PBEsol run on tetragonal AlSb (aluminum antimonide) [P4₂/mnm], -0.5% uniaxial strain parallel to [110] finished: E(ε) − E(0) = 0.117 meV/atom, applied uniaxial stress (σ > 0 for tension) = -0.228 GPa
MS-PBEl run on NbPt [P4/nmm] finished: theoretical bandgap = 0.00 eV [measured: NbPt (phase not stated): band gap = 0 eV (a metal, no gap)]
PBEsol run on YHfIr2Al [I-4m2] (remark: without LO-TO splitting) finished: maximum zone-center phonon frequency (no LO-TO splitting) = 332 cm-1
r2SCAN+D3(BJ)-ATM run on kesterite CZTSe, +2% (001) biaxial strain finished: E(ε) − E(0) = 4.035 meV/atom, half-trace of the in-plane stress tensor (compression negative) = 1.392 GPa
HSE06 run on monoclinic Cs₄H₄TeS₃ [Cm] finished: formation energy from the elements = -0.66 eV/atom
r2SCAN run on Al5N2P2As [R3m] finished: cell volume per atom = 16.6 Å³ per atom
HSE06 run on orthorhombic MgHfO₃ (magnesium hafnate) [Cmcm] finished: density = 7.509 g/cc, avg. NN distance rNN = 2.061 Å, unit-cell edge length a = 3.030 Å, lattice constant b = 9.719 Å, c-axis length = 7.535 Å, mean Mg-site bond distance (CN = 8) = 2.356 Å
LDA run on rhombohedral Ag₂LaCd [R3̄m] finished: density of states within about 0.2 eV of the Fermi energy = 0.756 states/eV per atom, average Fermi velocity = 4.687 10⁵ m/s
PBEsol run on rhombohedral Cu₂AuLa [R3m] finished: theoretical bandgap = 0.00 eV
BEEF-vdW run on NbRh [P4/mmm], +1.6% biaxial strain in the (100) plane (remark: without LO-TO splitting) finished: maximum zone-center phonon frequency (no LO-TO splitting) = 202 cm-1
LDA run on monoclinic Mg₄SrS₂O₃ [Cm] finished: theoretical bandgap = 1.94 eV
WC run on MgGa2O4 [Cmcm] (remark: doubtful: it includes the strain energy of another functional's geometry) finished: formation energy from the elements = -2.17 eV/atom
TASK run on tetragonal Zn₆CuFe [P4/mmm] (remark: not the ground state) finished: density of states within about 0.2 eV of the Fermi energy = 0.325 states/eV per atom, spin polarisation near the Fermi level = -45.28 %, largest atomic spin magnetic moment = 2.765 μ_B
PBEsol run on tetragonal PdSrTe [I4₁md] finished: modulus of rigidity (Hill average) = 23.09 GPa, VRH-averaged elastic modulus E = 61.77 GPa, elastic stiffness coefficient c11 = 93.28 GPa, elastic stiffness coefficient c12 = 36.11 GPa, elastic stiffness coefficient c13 = 48.92 GPa, elastic stiffness coefficient c33 = 129.2 GPa
PBEsol+DMFT run on Heusler AlCo₂Ta finished: largest long-lived d-shell local moment in the paramagnetic state = 0.492 μ_B, largest instantaneous d-electron local moment = 1.457 μ_B, quasiparticle mass renormalisation = 1.881
rVV10 run on alpha-carbon monoxide [P2₁3] (remark: doubtful: two programs disagree under rVV10) finished: cell volume per atom = 20.0 Å³ per atom
HSE06 run on monoclinic Al₄InSb₅ [Cm] finished: theoretical bandgap = 1.66 eV
r2SCAN run on cubic CdCa₃F₈ [Pm3̄m] finished: bulk modulus K = 96 GPa
r2SCAN+D3(BJ) run on hexagonal Ti₃Ta₂C₂N₃ [P6̄m2] finished: cell volume per atom = 10.4 Å³ per atom
TM run on rhombohedral MoV₄ [R3̄m], at 4 gigapascals (remark: doubtful: the cell isn't fully relaxed) finished: cell volume per atom = 13.5 Å³ per atom
PBEsol+DMFT run on tetragonal Ti₂ZrHfAs₂ [I4mm] finished: largest long-lived d-shell local moment in the paramagnetic state = 0.197 μ_B, largest instantaneous d-electron local moment = 1.642 μ_B, quasiparticle mass renormalisation = 1.191
TASK run on Cs2Au2TiS4 [C222] finished: theoretical bandgap = 1.79 eV
HISS+SOC run on cubic Cd₃CaF₈ [Pm3̄m] finished: cell volume per atom = 13.1 Å³ per atom
LDA run on Rh2In3 [P-3m1] finished: density of states within about 0.2 eV of the Fermi energy = 0.653 states/eV per atom
MACE-MPA-0 (machine-learned potential) run on K2MnF2Cl4 [I4/mmm] finished: cell volume per atom = 25.1 Å³ per atom
PET-OMAD-S (machine-learned potential) run on cubic InCu₄Sc [F4̄3m] finished: modulus of rigidity (Hill average) = 60.27 GPa, VRH-averaged elastic modulus E = 154.9 GPa, elastic stiffness coefficient c11 = 181.9 GPa, elastic stiffness coefficient c12 = 88.99 GPa, elastic stiffness coefficient c44 = 71.70 GPa, VRH Poisson's ratio = 0.285
PBEsol run on Ca4PbTe5 [I4/mmm], at 1 GPa finished: theoretical minimum vertical band gap = 1.210 eV
HSE06 run on orthorhombic CsPbBr₃ (cesium lead bromide) [Cmcm], +2.4% (010) biaxial strain finished: theoretical minimum vertical band gap = 3.599 eV
PBEsol run on rhombohedral AlGa₂In₂P₅ [R3m] finished: shear sound speed (polycrystalline) = 3.152 km/s, elastic Debye temperature θD = 371.5 K
TM run on LuAu2In [Fm-3m] finished: density of states within about 0.2 eV of the Fermi energy = 0.401 states/eV per atom, average Fermi velocity = 8.617 10⁵ m/s
PBEsol run on tetragonal HfZr₃O₈ [I4̄2m] finished: cell volume per atom = 11.1 Å³ per atom
HSE06 run on tetragonal Tl₃MgBa [I4̄m2] finished: density of states within about 0.2 eV of the Fermi energy = 0.324 states/eV per atom, modulus of rigidity (Hill average) = 14.54 GPa, VRH-averaged elastic modulus E = 37.59 GPa, elastic stiffness coefficient c11 = 47.19 GPa, elastic stiffness coefficient c12 = 15.98 GPa, elastic stiffness coefficient c13 = 23.48 GPa